With RPBE, we obtain for the Al_Ru substitution at the CSL Σ7 (321)[$\bar{1}$11] symmetric tilt boundary in RuAl (CsCl structure) (interface area per antisite atom A = 1.00 nm²) (remark: not checked against measurements) an energy of the solute at its most stable segregation site minus that on a substitutional site in bulk RuAl of -0.45 eV. With LAK with a full core hole on r2SCAN geometries, we obtain for an O atom (of a hydroxyl; neighbours Zn at 2.01 Å (which has 4 O), Zn at 2.08 Å (5 O), In at 2.25 Å (5 O); H at 0.991 Å; 0.99 Å from the defect) at interstitial H (charge +1; as a hydroxyl; nearest metals Zn at 2.4 Å, In at 2.8 Å, Zn at 2.8 Å, Zn at 2.8 Å and In at 2.9 Å) in amorphous In-Zn oxide (In:Zn = 1:5) (1 eV broadening, energy scale calibrated to ZnO's measured peak) (remark: such values missed their lab check; a learned potential made the glass; includes a lasting rearrangement of the glass) an O K-edge absorption onset at a cross section of 0.25 Mb of 533.46 eV, a normalized first moment of the O K-edge XAS spectrum over 528–548 eV of 539.58 eV, an energy of the 1st of 3 peaks in the oxygen K-edge X-ray absorption spectrum of 536.0 eV, an E$_{peak}$ (O K-edge XAS, 2nd of 3 peaks) of 539.1 eV and an energy of the 3rd of 3 absorption maxima at the oxygen K edge of 547.2 eV. With r²SCAN, we obtain for an unsaturated bond on a Ga atom bonded to three As atoms, close to the interface of Al$_2$O$_3$ on In$_{0.5}$Ga$_{0.5}$As(110) (1.2 Å into the In0.5Ga0.5As from interface 1, the upper (110) face of In0.5Ga0.5As against Al2O3, total charge +1, reaction: Ga-H + H on an anion → bare Ga + H2) (remark: one path at one site in one model; an end point may not be fully relaxed; the products have a lower arrangement; only H's modes are counted, with one too many at the saddle; not checked against measurements) a ZPE(TS) − ZPE(initial state), H isotope of -0.099 eV, a zero-point energy correction to the forward activation energy, with deuterium of -0.070 eV, a zero-point energy correction to the reverse barrier for hydrogen of -0.017 eV, a zero-point energy correction to the reverse barrier for deuterium of -0.012 eV, a reaction-energy shift from zero-point motion for ¹H of -0.082 eV and a ΔZPE of reaction for D of -0.058 eV. With r²SCAN, we obtain for an O atom (bonded to 2 Ga and 1 Zn; 2.90 Å from the defect) at an O vacancy holding two H (charge +2; as one H on metal and a hydroxyl; the missing O was bonded to 2 Ga and 1 Zn; nearest metals Ga at 1.7 Å, Zn at 2.0 Å, Ga at 2.5 Å, Zn at 2.9 Å and Ga at 3.1 Å) in amorphous gallium zinc oxide with an atomic Ga:Zn ratio of 2:1 (remark: not checked against measurements; a learned potential made the glass; includes a lasting rearrangement of the glass; without the cell's charged background, about 0.2 eV higher per unit of positive charge; with the core hole its sign may differ) an initial-state O 1s core-level binding energy shift relative to the O average in the defect-free film of -0.02 eV and an initial-state contribution to the O 1s binding energy shift, referenced to the same atom with no defect present of -0.05 eV. With r2SCAN on HSE06 geometries, we obtain for substitutional Ti on the Y site (Ti$_{Y}$) in cubic Y$_2$O$_3$ (charge +2, spin 1/2, on the Y site with 6 O at a mean 2.28 Å, about C1 symmetry, nucleus: Ti with 5 O at 1.85 to 2.13 Å, part of the defect, 2.93 Å from the atom with the most spin) a Voronoi atomic spin population ρ of -0.016 electrons. With r²SCAN, we obtain for antipolar orthorhombic (Pbca) Hf0.5Zr0.5O2 with Si on 6.25% of the cation sites and uncompensated vacancies on 1.56% of the O sites (stress-free, one quasi-random Hf15Zr15Si2O63 cell) (remark: not checked against measurements) a ΔE vs. Pca2_1 of 31.2 meV per formula unit. With r2SCAN+rVV10//rev-vdW-DF2, we obtain for SiCl4 adsorbed on Si-terminated MnP-type RhSi(011) (axes b < a < c) precovered with 3.8 PF3 per nm² (in-plane cell area 1.58 nm²) (remark: the same calculation in rev-vdW-DF2 missed its lab check on clean surfaces) an E$_{ads}$ (negative if bound) of -0.50 eV and an adsorption energy difference from the bare surface (positive if weaker) of 0.01 eV. Calculations on the Ti vacancy (V$_{Ti}$) in anatase TiO$_2$ (space group I4$_1$/amd) (μ$_{tot}$(q = -2) = 0 μB, μ$_{tot}$(q = -3) = 1 μB, q = -2 in a metastable atomic configuration) with HISS (remark: one charge is never the lowest (negative U); a lower electronic state was found; one vibration describes it poorly; the carrier changes its orbital on the way; from an extrapolated curve; such barriers missed their lab check, and real ones can be far lower) yield a Marcus barrier for conduction-band electron capture by the -2 charge state of 0.16 eV. Calculations on the band of the antisymmetric Hf-N stretch of N bonded to two C and Hf (mixed with the rock of CH3 bonded to N; symmetric N-C stretch of CH3 bonded to N; 2 modes per cell) at the reacting site after the step Ge-H* + Hf(NMe2)4 → Ge-Hf(NMe2)3* + HNMe2 on Ge(111) with each topmost Ge atom capped by a single H (in-plane cell area of 1.2 nm²) with rev-vdW-DF2 (remark: not checked against measurements; the product may have lower forms) yield an out-of-plane IR intensity per cell of 0.0 km/mol. With ωB97M-V/SMD//B3LYP-D4, we obtain for the aqueous SiH(SiH$_3$)F-SiH$_3$ + H2O reaction assisted by H$_3$PO$_4$ (Si–Si cleavage in a cluster model of silicon) (with 3 extra explicit water molecules and 1 M etchant, via an associative route) (remark: this method missed its lab check) an electronic energy of the product complex relative to the isolated reactants of -121.1 kJ/mol. With RPBE ΔSCF on r2SCAN+rVV10 geometries, we obtain for a surface W atom (bonded to H and 10 W; level with the adsorbate-free surface's top heavy atom) beside intact adsorbed ZnEt2 on clean W(110) (surface coverage 0.88 nm⁻²) (remark: its lab check passed, but had no case like this; at best metastable, as a reacted form is lower) a W 4f7/2 BE (vs. E$_F$, one-point calibration to experiment) of 31.19 eV and a W 4f7/2 chemical shift referenced to the substrate's own W 4f7/2 line of -0.20 eV. With HSE06 on r2SCAN geometries, we obtain for an In atom (bonded to 5 O; 3.80 Å from the defect) at interstitial H (charge +1; as a hydroxyl; nearest metals Zn at 2.3 Å, Zn at 2.6 Å, In at 2.7 Å, Ga at 2.7 Å and Zn at 2.7 Å) in amorphous InGaZnO$_4$ quenched at 270 K/ps (remark: such values missed their lab check, which had only other elements; a learned potential made the glass) a ¹¹⁵In quadrupolar coupling constant C_Q of 181 MHz. With r2SCAN-D4/SMD//B3LYP-D4, we obtain for H$_3$O⁺-promoted acid hydrolysis of the Si-Br bond of the halogen-etched Si model cluster Si(SiH$_3$)$_3$-Br in water (with 3 extra explicit water molecules and 1 M etchant, via an associative route) (remark: this method missed its lab check; rough, as its top isn't a saddle; probably too high, as the hydronium must stay beside the bond) a base-10 logarithm of the per-bond Eyring rate in s⁻¹ at 25 °C and an etchant concentration of 1 mol L⁻¹ of -1.9. With DD-r2SCAN, we obtain for the Mg-Zr pair (Mg$_{In}$–Zr$_{In}$) in bixbyite In$_2$O$_3$ (lowest-energy configuration for each charge state) (remark: the supercell may bias an open shell's anisotropy; not checked against measurements) a minimum dE_f/dε over defect orientations for biaxial tensile strain in the (001) plane, q = +1, E$_F$ at the VBM of 11 meV/%, a biaxial strain coefficient of the defect formation energy ((001) plane, tensile positive), highest value over all orientations, charge state +1, Fermi energy at the valence-band edge of 75 meV/%, a strain derivative of the defect formation energy for uniaxial stress along [110] (tensile strain positive), charge state +1, E$_F$ at the VBM, minimum over defect orientations of -4 meV/% and a formation energy change per unit tensile strain under [110] uniaxial stress, highest value over orientations, q = +1, E$_F$ at the valence band maximum of 28 meV/%. Calculations on gaseous NbCl4(OSiMe3) (name: tetrachloro(trimethylsiloxo)niobium) with B2GP-PLYP-D3(BJ)//ωB97X-D3(BJ) (remark: not checked against measurements) yield a VIE of 10.44 eV, an adiabatic ionisation energy of 9.41 eV, an EA_vert of 2.26 eV, an electron affinity (adiabatic) of 2.69 eV and a VDE (anion) of 2.95 eV. With PBE0-D3(BJ)//ωB97X-D3(BJ), we obtain for the reactant complex of the gas-phase abstraction RhH(CO)4 + NH2 → Rh(CO)4 + NH3 (doublet) (remark: not checked against measurements) a 298 K enthalpy referenced to the isolated reactants of -6.9 kJ/mol.